Calculations on Sr on Zr's site in monoclinic ZrO2 [P21/c] (charge -1, spin 1/2, about C1 symmetry, nucleus: Zr with 7 O at 2.03 to 2.44 Å, 2.04 Å from the atom with the most spin) with DD-PBE0 on HSE06 geometries (remark: this charge is never the stable one; the isotropic part lacks core polarization) yield a ⁹¹Zr dipolar hyperfine term T (A∥ = a_iso + 2T) of 0.75 MHz. With DD-PBE0 on HSE06 geometries, we obtain for a tungsten–vacancy defect pair (W(Hf)–Va(Hf)) in ordered Hf₀.₅Zr₀.₅O₂ [Pc] (polar orthorhombic phase, Hf and Zr in alternate (001) planes, charge -3, spin 1/2, about C1 symmetry, nucleus: Zr with 7 O at 2.04 to 2.27 Å, 3.49 Å from the atom with the most spin) (remark: hardly checked against measurements for such a metal; the isotropic part lacks core polarization) a ⁹¹Zr dipolar hyperfine term T (A∥ = a_iso + 2T) of 0.30 MHz.